CuCoSnSe4 (Imma), +1% biaxial strain in the (001) plane by PET-OMAD-S (machine-learned potential) => strain energy per atom 1.356 meV/atom, ⟨σ<sub>∥</sub>⟩ (tension positive) 1.033 GPa
CsTlTcFCl5 (Imm2) by SCAN+rVV10 => DOS near E<sub>F</sub> (about ±0.4 eV) 0.880 states/eV per atom
MnS (P4<sub>2</sub>/mnm, #136) by PBEsol+DMFT (remark: not the ground state) => maximum PM-phase persistent d-shell moment 4.756 μ_B, largest instantaneous d-electron local moment 4.781 μ_B
Li<sub>3</sub>TaNb<sub>2</sub>Co<sub>3</sub>Al<sub>3</sub> (Imm2, #44), ordered, space group Imm2, 100% unlike pairs by SevenNet-0 (machine-learned potential) => average volume per atom 13.5 Å3/atom